First-principles data

- α-quartz silicon dioxide, pair made of a F-on-O substitution and the Si vacancy, charge -1, atom: F with 1 Si at 1.58 Å, part of the defect: PBEsol ΔSCF on r2SCAN geometries (remark: such values missed their lab check, which had only other elements) core-level F 1s binding-energy shift (relative to F on O's site at charge +1) -4.44 eV